CdCuSb [F-43m], on the lattice of MgCuSb | DFT-PBE (remark: doubtful) | bulk modulus K 92 GPa
FeTiLa2O6 [Fm-3m] | PET-OMat-S (machine-learned potential) | volume 12 Å^3/atom
RuCoSi2 [P4/mmm], +3% biaxial strain in the (001) plane | DFT-PBEsol | lattice strain Δd/d0 of the (001) planes -1.776 %
Sn2Ag5Hf [Pmm2], under biaxial strain of +1% in the (100) plane | DFT (r2SCAN) | unit-cell edge length a 4.663 Å | cell length b 5.950 Å | unit cell dimension c 5.668 Å | crystal density 10.09 g/cm3 | avg. NN distance rNN 2.916 Å | minimum first-shell coordination distance d_min of Hf 2.947 Å
Al3ScZn2O8 [Cm] | DFT-PBE | me* 0.36 m₀
ordered Cd0.5Hg0.5ClBr [P21/m], -1.6% uniaxial deformation along [010] | PBE+D3(BJ) | energy difference ΔE with respect to the unstrained lattice 0.792 meV/atom | uniaxial stress σ (positive in tension) -0.532 GPa
Ti2W3Hf3C4 [P3m1] | DFT-PBE (remark: doubtful: it includes the strain energy of another functional's geometry) | formation enthalpy -0.2 eV per atom
ZnPbSSe [P3m1], cell parameters taken from PbCdSSe | HSEsol | calculated VBM–CBM gap 1.5 eV
Ba2HfO4 [I4/mmm] | CHGNet 0.3.0 (machine-learned potential) | elastic constant C44 37.44 GPa | ν_VRH 0.308 | isotropic aggregate VP 4.786 km s⁻¹ | transverse sound velocity vt of the polycrystalline aggregate 2.522 km s⁻¹ | Debye temperature from elastic constants 325.5 K
PbZnBiBr [P-6m2] | rev-vdW-DF2 | electronic DOS in a window of about ±0.2 eV centered on the Fermi energy 0.288 states/eV per atom
Al5CuNi3Co [P4mm] | revTPSS | net magnetic moment μ 0.1 μB per atom
Ru2PbSrO6 [Pmma], Pmma site ordering, fraction of unlike pairs = 67% | DFT (LDA) (remark: doubtful: it includes the strain energy of another functional's geometry) | formation enthalpy -1.7 eV per atom